L12 AuCu3 (Pm-3m), +1% uniaxial strain along [001] by r2SCAN -> lowest optical phonon at the zone centre (negative if imaginary) 119.9 cm⁻¹
trigonal tritin tetranitride (P31c) by PBEsol -> volume 16.9 Å³ per atom